DFT results

Compound & Space group & System & Functional & Formation enthalpy [eV] \\
\hline
ordered Sc$_{0.4}$Al$_{0.6}$N & Imm2 & neutral V$_{N}$ center (next to 3 Al and 1 Sc), 50-atom cell, from the pure elements & SevenNet-0 (machine-learned potential) & 4.08 \\